First-principles data

tetragonal Co13 La6 Sn1 (space group I4/mcm), (103) facet, outermost layer Co, subsurface La and 3 Co; DFT (r2SCAN); workfunction: 3.25 eV
beta1-trinickel silicide, (110) facet, outermost layer a half layer of Ni, subsurface NiSi; DFT (r2SCAN); workfunction: 4.29 eV
rhombohedral Sb16 Te3 (space group R-3m), (0001) facet, outermost layer Te, subsurface Sb; r2SCAN+rVV10; workfunction: 4.40 eV
tetragonal Co1 Ga8 Tb2 (space group P4/mmm), (001) facet, outermost layer TbGa, subsurface 2 Ga; DFT (r2SCAN); workfunction: 3.08 eV
Zr4CN (space group I41md), (101) surface, ending in half a plane of N over Zr and Zr2C; DFT (r2SCAN); workfunction: 3.93 eV
HfSiS (space group P4/nmm), (001) surface, ending in S over Hf; DFT (r2SCAN); workfunction: 4.69 eV
2-manganese tetraphosphide, (010) facet, outermost layer P, subsurface P and Mn; DFT (r2SCAN); workfunction: 5.35 eV
hexagonal O1 Pb3 Zr5 (space group P6_3/mcm), (10-10) facet, outermost layer Pb, subsurface Zr; DFT (r2SCAN); workfunction: 4.11 eV